Simulation summary

BeCd2Mg3Se6 (P3m1, #156)
functional: PET-OMat-S (machine-learned potential)
lowest zone-centre optic mode frequency (negative when imaginary): 25.75 cm-1

In5P2Bi2Sb (C2)
functional: MACE-MPA-0 (machine-learned potential)
lowest zone-centre optic mode frequency (negative when imaginary): 40.90 cm-1

C7Hf3Si4 (R3m, #160)
functional: SevenNet-0 (machine-learned potential)
lowest zone-centre optic mode frequency (negative when imaginary): 32.57 cm-1

Mo4GeC2P (P-6m2)
functional: PET-OMat-S (machine-learned potential)
lowest zone-centre optic mode frequency (negative when imaginary): 82.98 cm-1

C4H8N2OS (P21/c, #14), at 2 GPa
functional: rVV10
lowest zone-centre optic mode frequency (negative when imaginary): 58.78 cm-1

TaVO4 (Pmc21)
functional: MACE-MPA-0 (machine-learned potential)
lowest zone-centre optic mode frequency (negative when imaginary): 44.52 cm-1

Na3Zn (Fm-3m)
functional: DFT-PBEsol
lowest zone-centre optic mode frequency (negative when imaginary): 75.71 cm-1

AgAu4Pd (C2/m, #12)
functional: PET-MAD-S 1.6 (machine-learned potential)
lowest zone-centre optic mode frequency (negative when imaginary): 64.17 cm-1